[PBEsol + dilute-defect thermodynamics with r2SCAN vibrations] AlPd (P2_13, cubic), aluminum interstitial, lowest-energy non-dumbbell interstitial found, in an open site (remark: not checked against measurements): log10 of the equilibrium defect concentration per lattice site at 400 °C in the stoichiometric crystal = -25.7, log10 of the equilibrium defect site fraction (per lattice site) at 400 °C, 0.2 at.% Al excess = -21.5, log10 of the equilibrium defect site fraction (per lattice site) at 400 °C, 0.2 at.% Pd excess = -29.8